Simulation summary

compound, space group, case, method, remark, result
low-density amorphous InGaZnO₄ (5.24 g/cm³), -, "O atom (bonded to 2 Ga and 1 Zn; 3.94 Å from the defect) at an O vacancy holding two H (charge +2; as one H on metal and a hydroxyl; the missing O was bonded to 2 In and 2 Zn; nearest metals Zn at 1.9 Å, Zn at 2.0 Å, In at 2.3 Å, In at 2.7 Å and Ga at 3.5 Å)", DFT-r2SCAN, "not checked against measurements; a learned potential made the glass; without the cell's charged background, about 0.2 eV higher per unit of positive charge; with the core hole its sign may differ", "ΔE_B(O 1s, initial state) with respect to the pristine-film O average -0.06 eV; initial-state oxygen 1s core-electron binding energy minus that of the same atom without the defect 0.14 eV"
3C-SiC, -, "Fe substitutional on Si (Fe_{Si}), charge state -1, 5 unpaired electrons, free-carrier scattering neglected", HSE06 (partly with r2SCAN force constants) + T-matrix and Boltzmann transport, the same calculation in r2SCAN missed its lab check on dopants that give free carriers; the defect's scattering is probably a little low; leaves out scattering by the defect's spin or reorientation; may not be converged in the phonon mesh, "k_L (300 K, defect conc. 1e17 cm⁻³) 540 W/m-K; phonon thermal conductivity at room temperature and a defect density of 1 × 10¹⁸ cm⁻³ 526 W/m-K; phononic thermal conductivity at room temperature with 1 × 10¹⁹ defects per cubic centimetre 448 W/m-K; phononic thermal conductivity at room temperature with 1 × 10²⁰ defects per cubic centimeter 271 W/m-K; k_L (300 K, defect conc. 1e21 cm⁻³) 127 W/m-K"
short-circuited capacitor of tetragonal P4mm BaTiO₃(001) with Co-terminated CoAl(001) electrodes, -, "abrupt interfaces, CsCl-type CoAl strained to match a single-domain, TiO₂-terminated film of 17 cation planes", LDA on r2SCAN+rVV10 geometries, "not checked against measurements; carriers spilled into the film in r2SCAN+rVV10, so barriers and fields reflect a pinned band edge, not the interface", out-of-plane electric field E_z inside the film (negative if antiparallel to P) -1.8 MV/cm
one H sitting in an O vacancy of amorphous Ga-Zn oxide having Ga:Zn = 1:1, -, "charge: 0, H–Ga bond: 1.63 Å, H–Zn bond: 1.86 Å, nearest O to H: 2.52 Å", DFT-r2SCAN, a learned potential made the glass, Q_B(H) -0.45 e
Br atom elimination from HfClBr₃ upon gas-phase electron capture to leave the HfClBr₂⁻ anion, -, -, PBE0-D3(BJ)//ωB97X-D3(BJ), not checked against measurements, thermochemical reaction threshold ΔE(0 K) 3.29 eV
wurtzite ZnO, -, "As substitutional on Zn (As_{Zn}), defects of charge +1 at 1×10²⁰ cm⁻³, no scattering by free electrons or holes, mean over crystal directions", PBEsol (partly with r2SCAN force constants) + T-matrix and Boltzmann transport, "the same calculation in r2SCAN missed its lab check on dopants that give free carriers; the defect's scattering is probably a little low; rough, as an atom is too loosely held to be harmonic; rough, as it relaxed to another structure than r2SCAN's; that move may be an artifact of one k-point", lattice thermal conductivity κ_L at 200 K 21.9 W/m-K; lattice thermal conductivity κ_L at 400 K 14.6 W/m-K; lattice thermal conductivity κ_L at 600 K 10.6 W/m-K
unsupported (-101) nanosheet comprising 8 cationic layers of m-ZrO₂ (P21/c), -, with 1 adsorbed H₂O per face in a 35 Å² surface unit cell, r2SCAN on r2SCAN+rVV10 geometries, not checked against measurements, E_form from bulk monoclinic P21/c and free molecular H₂O at 0 K 186.5 meV per cation
MgAlSi, Pnma, -, DFT-r2SCAN, not checked against measurements, Si-s fraction of the projected DOS at the Fermi energy 9 %; Si p-state weight in the summed PDOS at E_F 19 %; PDOS_Si-d(E_F)/ΣPDOS(E_F) 3 %
amorphous Al2O3 with 7.2 OH per nm², -, "band of the bend of OH bonded to three Al (the higher in wavenumber of 2 such; one mode per cell), 1.1 nm² cell", DFT-PBEsol, "not checked against measurements; one small patch, and a learned potential made the glass", IR intensity per cell with the field normal to the surface 0.4 km/mol
SiO₂/4H-SiC(1-100) interface, -, model's 9 Si atoms bonded to three O and one C in the amorphous SiO2 in a stack, PBEsol on HSE06 geometries, atoms' shifts narrowly missed their lab check; one small model of the interface; the frozen core made Si's shifts 12% too large in test molecules; includes this model's interface dipole, mean initial-state Si 2p binding-energy shift (relative to the mean line inside the 4H-SiC) 0.64 eV; lowest initial-state Si 2p binding-energy shift (relative to the mean line inside the 4H-SiC) 0.53 eV; highest initial-state Si 2p binding-energy shift (relative to the mean line inside the 4H-SiC) 0.73 eV
AlMe2(OiPr) adsorbed on bare rutile TiO2(110), -, "intact molecule, surface coverage 0.87 nm^-2", r2SCAN+rVV10, "at best metastable, as a reacted form is lower in r2SCAN+rVV10", shortest bond from adsorbate O to surface Ti 1.95 Å; shortest bond from adsorbate Al to surface O 1.84 Å; largest change in Al-O bond length on adsorption 0.215 Å; largest change in C-O bond length on adsorption 0.063 Å; largest change in Al-C bond length on adsorption 0.018 Å
the Σ5 (210)[001] symmetric tilt grain boundary in rock-salt TiN, -, -, RPBE, not checked against measurements, work of separation (W_sep) 2.04 J/m2
low quartz (SiO₂), -, "migration of the Pd interstitial, path: the lowest for long-range travel along one line, charge +1", DFT-PBEsol, a rival form or path lies close; the supercell may bias an open shell's anisotropy; not checked against measurements, "lowest principal component of the activation elastic dipole tensor, transition state minus the orientation average of the ground state (positive if the crystal expands) -0.4 eV; middle principal value of the elastic dipole difference between the transition state and the orientational average of the ground state, positive for expansion 0.4 eV; max. principal value of the migration dipole tensor, transition state minus orientational average of the ground state (> 0 for expansion) 3.6 eV"
the gas-phase ion-pair formation e⁻ + C2F3I → CFICF⁺ (rearranged) + F⁻ + e⁻, -, parent molecule: trifluoroiodoethylene, ωB97M-V//ωB97X-D3(BJ), not checked against measurements, thermochemical reaction threshold ΔE(0 K) 11.04 eV
amorphous carbon-doped silicon oxide (SiCOH) with a methyl/Si molar ratio of two thirds (represented by Si₂₇C₁₈O₄₅H₅₄), -, "one NH3 molecule, most favorable site in one cell, center to nearest glass atom 2.29 Å before insertion, shortest contact after insertion 2.03 Å for N–Si", rev-vdW-DF2 on r2SCAN+rVV10 geometries, not checked against measurements; the glass is a bond-switching model, E(host + dissolved gas) − E(host) − E(free gas) -0.47 eV
the gas-phase dissociative ionization e⁻ + GeCl2(OH)2 → GeCl(OH)2 + Cl⁺ + 2 e⁻, -, -, PBE0-D3(BJ)//ωB97X-D3(BJ), not checked against measurements, thermochemical reaction threshold ΔE(0 K) 16.89 eV
"silicon nitride Si-N hydrolysis (aqueous, H₂PO₄⁻-assisted, cluster model SiF₃-NHSiH₃)", -, "3 extra explicit H2O, [etchant] = 1 M, associative pathway", ωB97M-V/C-PCM//B3LYP-D4, this method missed its lab check, "G(INT3, adduct) − G(separated reactants) at 25 °C -27.7 kJ/mol; ΔG(separated reactants → adduct Int4) at 25 °C -42.7 kJ/mol; relative Gibbs energy of transition state 5 (Si–O scission, 25 °C, separated reactants = 0) 4.5 kJ/mol; relative free energy ΔG of the adduct IM5 at 25 °C (separated reactants taken as zero) -16.1 kJ/mol; Gibbs energy of the sixth transition state relative to the separated reactants (Si-O forms, 25 °C) -0.5 kJ/mol; G_rel of intermediate 6 (adduct, 25 °C, zero at isolated reactants) -23.8 kJ/mol"
gas-phase reaction Zn(C2H5)F → ZnF + C2H5, -, -, a collision-limit estimate on ωB97M-V//PBE0-D3(BJ) with Lindemann falloff, not checked against measurements, "log10(k_max / s⁻¹) at 300 °C in 100 Pa N₂, with k_max an upper bound on the rate constant -8.8"
"F adatom on OH/H-terminated Si(100)-(2×1) (one of each per dimer, all OH on the same side of the row)", -, at an adsorbate coverage of 0.85 per square nanometre, HSE06-D3//r2SCAN+rVV10, not checked against measurements; a bond of the surface opens, "adsorbate binding energy E_b (more negative = stronger binding) -3.80 eV; adsorption energy per half F₂ molecule consumed, free F₂ as reference -3.03 eV"
Si-N bond breaking in silicon nitride (modeled by the cluster Si(NH₂)₂(OH)-NHSiH₃) by H2O with assistance from F⁻ in aqueous solution, -, "3 extra explicit H2O, [etchant] = 1 M, associative pathway", ωB97M-V/C-PCM//B3LYP-D4, this method missed its lab check; ωB97M-V's Si-N barriers are far below those from measured etch rates, Gibbs free energy barrier at 25 °C (largest rise from the reactants or any preceding minimum) 80.3 kJ/mol; per-bond log10 TST rate (rate in s⁻¹) for 1 M etchant at T = 25 °C -1.3
wet-etch step in which HCl in water breaks the V-O bond of the V₂O₅ cluster model VO(OH)₂-OVO(OH)₂, -, "pathway with the new ligand coordinating to the metal first, 3 additional explicit waters, preformed etchant complex at 1 mol/L", LC-ωPBE-D3(BJ)/SMD//B3LYP-D4, "this method missed its lab check; the metal has fewer neighbors than in many solids, so may react far more easily than its film; the metal may hold too few waters; ωB97M-V's barriers on metals are below measured ones; forms with a further bridge, which can be much lower, were left out", Gibbs free energy barrier at 25 °C (largest rise from the reactants or any preceding minimum) 54.9 kJ/mol; lg(k/s⁻¹) per bond from Eyring theory at 25 °C and c(preassociated etchant) = 1 mol/L 3.2
aqueous cleavage of the Ga-O bond of [Ga(OH)3-OSi(OH)3]⁻ (a cluster model of a silicate of Ga) by H2O2 (keeping its O-O bond), -, "3 additional explicit water molecules, 1 M etchant, pathway in which the metal first binds the incoming group", PBE0-D3(BJ)/SMD//B3LYP-D4, "this method missed its lab check; the metal has fewer neighbors than in many solids, so may react far more easily than its film; the metal may hold too few waters; ωB97M-V's barriers on metals are below measured ones; forms with a further bridge, which can be much lower, were left out", Gibbs free energy barrier at 25 °C (largest rise from the reactants or any preceding minimum) 63.9 kJ/mol; per-bond log10 TST rate (rate in s⁻¹) for 1 M etchant at T = 25 °C 1.6
"redox pair [FeF₂(H₂O)₄]⁺/[FeF₂(H₂O)₄]⁰ (aqueous, n = 1)", -, -, ωB97M-V/SMD//B3LYP-D4 with no outer waters and a literature proton hydration energy, this method missed its lab check; the method's mean absolute error on like measurements is 0.49 V, standard redox potential (vs. SHE) 0.80 V
BN, F-43m, "Sb substitutional on B (Sb_{B}), N_defect = 1E+20 cm-3, zero defect charge", HSE06 (partly with r2SCAN force constants) + T-matrix and Boltzmann transport, "the same calculation in r2SCAN missed its lab check; from a small supercell, whose images affect the defect strongly", "κ_L (300 K, defect mass perturbation only) 346 W/m-K; LTC at room temperature with the defect modelled solely by changes in interatomic force constants 340 W/m-K"
gas-phase reaction InF → In + F, -, -, r2SCAN-D4//PBE0-D3(BJ), not checked against measurements; spin-orbit coupling is treated only roughly, BDE_298 523.5 kJ/mol
4H-SiC (P63mc) with Ga on 0.781% of the Si sites (3.8×10²⁰ cm⁻³), -, "periodic array of neutral dopants, site beside 4 C (hexagonal), at the undoped r2SCAN lattice, site symmetry 3m, no spin-orbit coupling", DFT-r2SCAN, "not checked against measurements; another form is close in energy, and other methods may prefer it", "E_F depth below E_V (undoped host in the RBA, same hole density p) 0.085 eV; Fermi-level DOS of the undoped crystal in the rigid-band approximation (RBA) at the same hole density p 6.7e+21 per eV per cm³"
NiSi, Pnma, Na substitutional on Ni (Na_{Ni}), DFT-r2SCAN, not checked against measurements, solution energy of Na relative to bulk Na and bulk Ni 4.34 eV
non-crystalline Ga-Zn oxide of metal composition Ga:Zn = 1:2, -, "O atom (bonded to 3 Zn; to 4 Zn without the defect; 2.41 Å from the defect) at an O vacancy holding one H (charge +1; as H on metal; the missing O was bonded to 2 Ga and 1 Zn; nearest metals Ga at 1.7 Å, Zn at 2.9 Å, Ga at 3.0 Å, Zn at 3.4 Å and Zn at 3.4 Å)", DFT-r2SCAN, "not checked against measurements; a learned potential made the glass; without the cell's charged background, about 0.2 eV higher per unit of positive charge; with the core hole its sign may differ", "ΔE_B(O 1s, initial state) with respect to the pristine-film O average 0.17 eV; initial-state oxygen 1s core-electron binding energy minus that of the same atom without the defect 0.13 eV"
a stack of amorphous HfO2 between TiN(111) electrodes with 5.2 more O per nm², -, interface 1, DFT-PBEsol, one small model of the interface; the same calculation in HSE06 failed its lab check, n-type Schottky barrier height (metal Fermi level to oxide CBM) 0.34 eV
amorphous Si3N4 with 4.3 NH2 and 4.3 NH per nm², -, "reaction N-H* + SiMe3Cl → N-SiMe3* + HCl (SiMe3Cl = chlorotrimethylsilane), 1.16 nm² cell, gas at 10 Pa", transition-state theory on ωB97M-V//r2SCAN+rVV10, r2SCAN+rVV10 missed its lab check on sticking probabilities; its edge-sharing tetrahedra may be unusually reactive; one patch of a glass that a learned potential made; the adsorbed by-product has given its proton to another atom; the slab has a lower form, "log10 of net reaction events per site per second at 150 °C, disregarding competing reactions -8.0; log10 of net reaction events per site per second at 250 °C, disregarding competing reactions -6.8; log10 of net reaction events per site per second at 350 °C, disregarding competing reactions -6.0; log10 of net reaction events per site per second at 450 °C, disregarding competing reactions -5.3"
oxygen vacancy (V_O) in the vicinity of the β-Ga₂O₃(010)/amorphous SiO₂ interface, -, "0.8 Å into the β-Ga2O3 from interface 1, total charge +1, reaction: H in the O vacancy → the vacancy + H on a nearby anion", r2SCAN + transition-state theory with a kT/h prefactor, one path at one site in one model; an end point may not be fully relaxed; the products have a lower arrangement; not checked against measurements, "log10 of the reverse-reaction rate per second with zero-point vibrational energy correction, 125 °C 3.3; log10 of the reverse-reaction rate per second with zero-point vibrational energy correction, 400 °C 7.5"
the aqueous cleavage of the Si-Cl bond of Si(SiH3)3-Cl (a cluster model of silicon after a halogen's etch) by F⁻, -, "2 further explicit waters, etchant at 1 mol/L, associative path", ωB97M-V/C-PCM//B3LYP-D4, "this method missed its lab check; no saddle was found, so a constrained structure stands in for it", Gibbs free energy of TS2 (Si–Cl bond cleavage) relative to the separated reactants at 25 °C -19.1 kJ/mol